r2SCAN meta-GGA run on Na2Sc24Sb6N21 in #12 finished: calculated density = 4.51 g/cm3, ΔE vs. competing phases = 96 meV/atom, atomisation energy per atom = 5.84 eV/atom, D(E_F) = 0.23 per eV per atom